Computed values

missing As atom near the interface of an Al2O3 film on In0.5Ga0.5As(110) (5.0 Å into the In0.5Ga0.5As from interface 1, the upper (110) face of In0.5Ga0.5As against Al2O3, at a site bonded to 2 Ga + 2 In) was studied in r2SCAN (remark: one site in one model; includes a wider rearrangement of the stack; not converged with the cell's size; the same calculation in HSE06 missed its lab check), where its effective correlation energy U_eff at charge state -1 equals 0.73 eV and its effective correlation energy U_eff at charge state -2 equals -0.13 eV.
Within TASK, an O vacancy near the interface of amorphous La2O3 on amorphous HfO2 (5.2 Å into the amorphous HfO2 from interface 2, at a site bonded to 3 Hf) (remark: one site in one model; includes a wider rearrangement of the stack; not converged with the cell's size; the same calculation in HSE06 missed its lab check) is found to have an effective correlation energy U_eff at charge state 0 of 0.54 eV.
Within TASK, interstitial H near the interface of GeO2 on Ge(111) (1.2 Å into the amorphous GeO2 from interface 1, bonded to 1 O at charge +1, bonded to 1 O at charge -1) (remark: one site in one model; the H stays a proton, with its electrons on the stack's own atoms; the same calculation in HSE06 missed its lab check) is found to have an effective correlation energy U_eff at charge state 0 of -0.01 eV.
carbon in place of silicon close to where SiO2 meets the polar surfaces of the 4H polytype of SiC (2.3 Å into the amorphous SiO2 from interface 2, the C face, (000-1), of 4H-SiC against SiO2, at a site bonded to 4 O) was studied in HISS (remark: one site in one model; includes a wider rearrangement of the stack; involves a charge that breaks a bond of the interface's own; not converged with the cell's size; the same calculation in HSE06 missed its lab check), where its effective correlation energy U_eff at charge state 0 equals 3.25 eV and its effective correlation energy U_eff at charge state -1 equals -0.36 eV.